Calculated properties

- chlorine-terminated silicon (100)-(2×1) with singly capped dimer atoms and 5.1 × 10¹⁴ cm⁻² of fluorine in place of chlorine, recoil ejection of SiF from the surface, SiF group with 3 Si–Si bonds to the solid and its Si at 1.93 Å below the outermost atom, launched as a whole with 8.482 eV along the outward normal, 1.18 nm² surface cell, T = 0 K, single trajectory: r2SCAN molecular dynamics m(SiF) within the atomic spheres at t = 103.2 fs 0.15 μ_B, m(SiF) within the atomic spheres at t = 126.07 fs 0.19 μ_B, m(SiF) within the atomic spheres at t = 155.49 fs 0.27 μ_B